crystal & space group & system & functional & remark & result \\
\hline
rhombohedral K4CdP2 & #166 & -1.6% [11-20] uniaxial strain & HSE06@PBE & - & computed energy band gap 1.45 eV \\
In3As2Sb & P3m1 & - & DFT (PBEsol) & - & mass density 5.619 g/cc; average nearest-neighbor distance ⟨dNN⟩ 2.665 angstrom; cell length a 4.409 angstrom; unit cell dimension c 10.81 angstrom; mean distance d_avg of the 4 nearest atoms from the In site 2.703 angstrom \\
rhombohedral LiNbS3 & #161 & under biaxial strain of -1.5% in the (0001) plane & r2SCAN+D3(BJ)-ATM & - & V/N 18.8 Å³ per atom \\
monoclinic Y2GaAl3N6 & #8 & - & MACE-MPA-0 (machine-learned potential) & - & lowest optical phonon frequency at Γ (imaginary shown as negative) 88.90 1/cm \\
monoclinic Ba2SrTi3O9 & #6 & under biaxial strain of -0.8% in the (001) plane & PET-MAD-S 1.6 (machine-learned potential) & - & V/N 12.6 Å³ per atom \\
trigonal Al2YSc3O9 & #156 & - & MACE-MPA-0 (machine-learned potential) & without LO-TO splitting & top zone-centre optical mode 629 1/cm \\
monoclinic Pb2Hg2Se3Te & #6 & - & DFT (PBEsol) & - & formation energy from the elements -0.28 eV per atom \\
Sc2InAlO6 & P-6m2 & at 16 GPa & SevenNet-l3i5 (machine-learned potential) & - & V/N 11.1 Å³ per atom \\